Computed values

thoreaulite (SnTa2O6), at 20 GPa
functional: DFT-LDA
theoretical smallest valence-to-conduction band gap at the same k-point: 1.593 eV

ordered GeSe0.25Te0.75 [Pm], +1.6% uniaxial strain along [100], other dimensions held
functional: r²SCAN+rVV10
directionally averaged hole effective mass (harmonic mean): 0.152 m_e
E(ε) − E(0): 1.069 meV/atom
σ_uniaxial (tensile > 0): 0.897 GPa

AuW2Se4 [Fd-3m]
functional: PET-OMat-S (machine-learned potential)
remark: without LO-TO splitting
highest optical phonon frequency at Γ: 245 cm⁻¹

NbHfBa2O6 [Fm-3m], +3% biaxial strain in the (111) plane, other dimensions held
functional: HSE06 hybrid DFT
near-Fermi-level density of states (DOS, window half-width ≈ 0.2 eV): 0.199 states/eV per atom

Ni2Au7 [P-31m], -1.5% uniaxial strain along [1-100]
functional: EAM (force field)
volume: 16 Å³/atom

PbCuAu2Te4 [I-42m]
functional: vdW-DF2
remark: doubtful: it includes the strain energy of another functional's geometry
formation enthalpy: 0.1 eV atom⁻¹

ScGa3C3 [P63/mmc]
functional: GGA-PBEsol
bulk modulus K: 165 GPa

CuNiRu [Imm2], +2.4% uniaxial strain along [010], other dimensions held
functional: TPSS
near-Fermi-level density of states (DOS, window half-width ≈ 0.2 eV): 1.548 states/eV per atom
average vF: 2.017 10⁵ m/s

FeRhMnHf [P4222]
functional: SevenNet-l3i5 (machine-learned potential)
Voigt–Reuss–Hill shear modulus: 34.02 GPa
Young's modulus (Voigt–Reuss–Hill average): 95.58 GPa
highest Γ-point phonon frequency of the simulation cell: 251.4 cm⁻¹
E − E(F-43m ordering): -17.57 meV/atom
ν (Hill average): 0.405
aggregate compressional wave velocity VP: 4.367 km/s

Pt3Ni5 [R-3m], at 2.5 GPa
functional: GGA-PBEsol
volume: 12 Å³/atom

Sn2MoS4Se2 [P-3m1]
functional: SCAN
near-Fermi-level density of states (DOS, window half-width ≈ 0.2 eV): 0.256 states/eV per atom

MoRb2Br5I [I4mm]
functional: r2SCAN meta-GGA
net spin moment: 0.2 Bohr magnetons per atom

Cu3AgCo [R3m]
functional: EAM (force field)
volume: 13 Å³/atom

GaCo2Ir2Mn2Si [P-4m2]
functional: MS-B86bl
net spin moment: 1.1 Bohr magnetons per atom

IrRuMoO6 [P3m1], -3.6% biaxial strain in the (0001) plane, other dimensions held
functional: MS1
net spin moment: 0.2 Bohr magnetons per atom

In2W3O12 [Pbcn], +3% biaxial strain in the (001) plane
functional: PET-OMAD-S (machine-learned potential)
E(ε) − E(0): 6.398 meV/atom
mean in-plane stress (negative in compression): 1.964 GPa

ZrTi3Co2Ni2Ge4 [Pm], at 3 GPa
functional: HSE06 hybrid DFT
volume: 14 Å³/atom

PF3 [Ama2]
functional: SG4
electron band mass: 2.12 m_e

Hg2Cd2MgTe5 [Imm2], +4.5% biaxial strain in the (001) plane, other dimensions held
functional: GW (G0W0@r²SCAN)
theoretical energy band gap: 0.6 eV

MgLa2N3 [Immm]
functional: HSE06 hybrid DFT
volume: 16 Å³/atom

Ni2MoZrSi4 [P4mm]
functional: PET-OMat-S (machine-learned potential)
bulk modulus K: 152 GPa

Ti4CrMoNi2 [P4/mmm]
functional: r2SCAN meta-GGA
remark: doubtful: the cells may be in different spin or electronic states, so their differences needn't come from the stated change
formation enthalpy: -0.2 eV atom⁻¹

Cs2Rb2Mg4Sb3As [I4mm]
functional: DFT-LDA
electron band mass: 0.30 m_e

W5Ti2 [Fmmm]
functional: GGA-PBEsol
formation enthalpy: 0.0 eV atom⁻¹